DFT results

| crystal | system | method | remark | C_Q (e²qQ/h) of ¹⁷O [MHz] |
|---|---|---|---|---|
| a-In–Ga–Zn–O with cation ratio In:Ga:Zn = 3:2:1 | O atom (bonded to 3 In and 1 Ga at 1.90 to 2.32 Å), defect-free, quenched sample 4 | HSE06 on r²SCAN geometries | such values missed their lab check; a learned potential made the glass | 4.67 |